Simulation summary

MgH4O2Cl2 (C2/m), neutral H vacancy, 36-atom cell, from the pure elements by DFT (PBE) -> defect formation energy 3.1 eV
Ge2 In2 O7 (Fd-3m), neutral copper at an interstitial site (Cu_i), 44-atom supercell, referenced to the pure elements by vdW-DF (remark: doubtful: it includes the strain energy of another functional's geometry) -> defect formation energy 5.6 eV
As1 In6 Sb5 (P3m1), neutral antimony on the indium site (Sb_In) (site 6 of 6), 36-atom supercell, referenced to the pure elements by DFT (PBEsol) -> defect formation energy 1.4 eV
MnFe3 (P4/mmm), neutral Fe vacancy (next to 4 Fe and 4 Mn), 32-atom cell, Fe-rich by DFT (PBEsol) -> defect formation energy 2.4 eV